DFT results

crystal & symmetry & case & theory & result \\
\hline
WMoIrAg & - & (001) surface slab, ca. 10 Å thick, in the ordered crystal's own setting & DFT (LDA) & average DOS within approximately ±0.2 eV of the Fermi level 1.027 states/eV per atom \\
In$_2$Ga$_2$AlAs$_5$ & I$\bar{4}$m2 & - & DFT-HSE06 & theoretical bandgap energy 1.05 eV \\
HfLi3AuHg & P3m1 & - & MACE-MPA-0 (machine-learned potential) & bulk modulus K 39 GPa \\
Rb$_2$KCu$_3$As$_2$ & R$\bar{3}$m & - & DFT-PBEsol & average electron effective mass 0.43 m_e \\
Sc$_2$Cu$_2$Bi (101) & P4/mbm & film thickness 6.7 Å & DFT-HSE06 & average DOS within approximately ±0.2 eV of the Fermi level 0.454 states/eV per atom \\
BaMgPb & P4/nmm & - & DFT-PBEsol & theoretical bandgap energy 0.00 eV \\
Ta$_5$Mo$_4$Ni (101) & P4/mmm & film thickness 9.4 Å & DFT-PBEsol & E$_{surf}$ 3.43 J m-2 \\
La$_6$CN$_2$O$_3$ & C2/m & neutral La vacancy (V$_{La}$) (next to 3 N and 3 O), 36-atom supercell & r²SCAN+D3(BJ) & average DOS within approximately ±0.4 eV of the Fermi level 0.193 states/eV per atom \\